[RPBE//rev-vdW-DF2] elementary step SiH2Cl2* → SiH2Cl* + Cl* on CoSi(100) (Co/Si termination, CH2CHCH2 precoverage 3.4 nm⁻²), supercell area of 1.17 nm² (remark: the layer rearranges into a higher form than its reference, and a lower one may exist; the saddle has no imaginary mode on a rigid slab): reverse activation barrier from the separately adsorbed products = 0.77 eV
[rev-vdW-DF2] reaction Al(hfac)* → Al* + hfac* on Al-terminated θ-CuAl2(001) precovered with 8.2 F per nm², 1.83 nm² cell, hfac: hexafluoroacetylacetonate (remark: this method missed its lab check on clean surfaces' barriers; the surface itself rearranges; the layer rearranges into a lower form than its reference; an adsorbed state may be short-lived; the barrier may be too high, as the path starts above the reactants' lowest state; the layer rearranges into a higher form than its reference, and a lower one may exist; may include a further rebuilding of the surface): reverse activation barrier from the separately adsorbed products = 1.43 eV
[RPBE//rev-vdW-DF2] CH3OH* → CH3O* + H* on Ir(111) already carrying 3.9 × 10¹⁴ CO/cm², supercell area of 1.03 nm²: reverse activation barrier from the separately adsorbed products = 0.44 eV, energy of the transition state less that on the clean surface, both relative to the gas = 0.37 eV
[optB88-vdW//rev-vdW-DF2] reaction H2* → 2 H* on Ru(10-15) precovered with 1.2 cymene per nm², 1.69 nm² cell, cymene: p-cymene (remark: the same calculation in rev-vdW-DF2 missed its lab check on clean surfaces' barriers): reverse activation barrier from the separately adsorbed products = 1.08 eV, energy of the transition state relative to the gas-phase reactant = -0.64 eV
[RPBE//rev-vdW-DF2] elementary step CH3OH* → CH3* + OH* over Mo(321) in the presence of 2.7 preadsorbed CH2CHCH2 species per nm², supercell area of 1.11 nm² (remark: a structure isn't fully relaxed): reverse activation barrier from the separately adsorbed products = 2.27 eV, energy of the transition state less that on the clean surface, both relative to the gas = 0.60 eV
[optB88-vdW//rev-vdW-DF2] CH3CH2I* → CH3CHI* + H* on Rh(111) already carrying 3.0 × 10¹⁴ CH2CHCH2/cm², supercell area of 1.01 nm² (remark: the same calculation in rev-vdW-DF2 missed its lab check on clean surfaces' barriers; the layer rearranges into a higher form than its reference, and a lower one may exist; an adsorbed state may be short-lived; the barrier may be too high, as the path starts above the reactants' lowest state): reverse activation barrier from the separately adsorbed products = 0.58 eV
[r²SCAN+rVV10//rev-vdW-DF2] reaction CO* → C* + O* on Ru/Si-terminated CsCl-type RuSi(110) precovered with 14.4 Si per nm², supercell area of 0.97 nm² (remark: the same calculation in rev-vdW-DF2 missed its lab check on clean surfaces' barriers; the surface itself rearranges): reverse activation barrier from the separately adsorbed products = 3.40 eV, energy of the transition state relative to the gas-phase reactant = 0.52 eV, energy of the transition state less that on the clean surface, both relative to the gas = -0.48 eV
[RPBE//rev-vdW-DF2] the reaction Al(CH3)3* → Al(CH3)2* + CH3* on Al/Rh-terminated RhAl(110) precovered with 7.9 CH3 per nm², 1.01 nm² cell (remark: the barrier may be too high, as the path starts above the reactants' lowest state): reverse activation barrier from the separately adsorbed products = 0.27 eV, energy of the transition state relative to the gas-phase reactant = 3.18 eV
[r²SCAN+rVV10//rev-vdW-DF2] reaction SiH3Cl* → SiH3* + Cl* on Ni-terminated δ-Ni2Si(100) (axes b < a < c) precovered with 5.7 Cl per nm², supercell area of 1.05 nm² (remark: the same calculation in rev-vdW-DF2 missed its lab check on clean surfaces' barriers; the barrier may be too high, as the path starts above the reactants' lowest state): reverse activation barrier from the separately adsorbed products = 0.57 eV, energy of the transition state relative to the gas-phase reactant = -1.31 eV, energy of the transition state less that on the clean surface, both relative to the gas = 0.19 eV
[RPBE//rev-vdW-DF2] reaction Si2H6* → SiH3SiH2* + H* on Si-terminated MnP-type RhSi(011) (axes b < a < c) precovered with 4.4 PF3 per nm², supercell area of 1.58 nm² (remark: an adsorbed state may be short-lived): reverse activation barrier from the separately adsorbed products = 0.32 eV
[r²SCAN+rVV10//rev-vdW-DF2] elementary step SiH2I2* → SiH2I* + I* on Si-terminated WSi2(112) (tetragonal phase) at an initial I* coverage of 5.6 nm⁻², supercell area of 1.24 nm² (remark: the same calculation in rev-vdW-DF2 missed its lab check on clean surfaces' barriers; the surface itself rearranges; the layer rearranges into a higher form than its reference, and a lower one may exist; an adsorbed state may be short-lived; the layer has a lower arrangement that the search missed; may include a further rebuilding of the surface): reverse activation barrier from the separately adsorbed products = 1.19 eV
[rev-vdW-DF2] elementary step SiH3Cl* → SiH2Cl* + H* on NiSi(111) (Ni/Si termination, CO precoverage 8.6 nm⁻²), supercell area of 1.16 nm² (remark: this method missed its lab check on clean surfaces' barriers; the surface itself rearranges; the layer rearranges into a higher form than its reference, and a lower one may exist): reverse activation barrier from the separately adsorbed products = 1.32 eV
[RPBE//rev-vdW-DF2] surface Al(CH3)3 splitting into Al(CH3)2 and CH3, all adsorbed, on Al/Sc-terminated Al3Sc(111) precovered with 3.0 C5H5 (Cp) per nm², supercell area of 2.03 nm² (remark: the surface itself rearranges; may include a further rebuilding of the surface): reverse activation barrier from the separately adsorbed products = 1.22 eV, energy of the transition state relative to the gas-phase reactant = 1.69 eV
[RPBE//rev-vdW-DF2] the reaction Al(CH3)3* → Al(CH3)2* + CH3* on Al-terminated RuAl(100) precovered with 1.9 chd per nm², 1.61 nm² cell, chd: 1,3-cyclohexadiene (remark: the program warned about an electronic state): reverse activation barrier from the separately adsorbed products = 0.69 eV
[RPBE//rev-vdW-DF2] decomposition of SiH2Cl2* to SiHCl2* + H* over silicon-terminated NiSi2(111) with preadsorbed nickel (15.6 atoms/nm²), supercell area of 1.15 nm² (remark: the top lies below the separated reactants or products): reverse activation barrier from the separately adsorbed products = -0.11 eV, energy of the transition state relative to the gas-phase reactant = -0.76 eV